DFT results

At the r²SCAN on r²SCAN+rVV10 geometries level, a surface Ru atom (bonded to H and 9 Ru, and to C of the adsorbate; level with the adsorbate-free surface's top heavy atom; one of 4 alike) beside intact adsorbed Mo(C6H6)2 on clean Ru(0001) (θ = 0.99 nm⁻²) (remark: partly dissociated, with a bond stretched by over 18%; at best metastable, as a reacted form is lower) shows a Bader charge on Ru in the ground state of 0.01 e, a Bader atomic charge q(Ru) in the core-hole final state, hole charge counted of -0.26 e and a range of initial-state Ru 3d5/2 core-level shifts among like atoms (max − min) of 0.07 eV.